Simulation summary

crystal & theory & longitudinal speed of sound in a polycrystal [km/s] & transverse speed of sound in a polycrystal [km/s] & elastic Debye temperature [K] & lab value \\
\hline
rock-salt KF & LDA & 5.101 & 2.752 & 355.1 & longitudinal speed of sound = 4.63 km/s (rock salt, polycrystal), transverse speed of sound = 2.609 km/s (rock salt, 298 K, Hill average of single-crystal constants, ultrasonic pulse), Debye temperature = 336 K (measured at about half the Debye temperature) \\